Simulation summary

Task: estimate the DFT-r2SCAN result for an O vacancy holding one H (charge 0; with one electron trapped on metals) in underdense amorphous InGaZnO4 of density 5.53 g/cm³ (remark: not checked against measurements; a learned potential made the glass; such forms are almost never the stable ones; some sites may ionize in a larger cell).
Answer: standard deviation σ of the entire electron paramagnetic resonance spectrum due to indium, gallium and hydrogen hyperfine splittings, mean of 16 sites 447.5 mT, smallest overall electron spin resonance rms line width due to In, Ga and H hyperfine structure among 16 sites 55.9 mT, square root of the second central moment of the full In, Ga and H EPR hyperfine pattern, maximum over 16 sites 882.0 mT and site-to-site variability (1σ) of the overall EPR envelope width, taken as a standard deviation, from In, Ga and H hyperfine structure (16 sites) 186.4 mT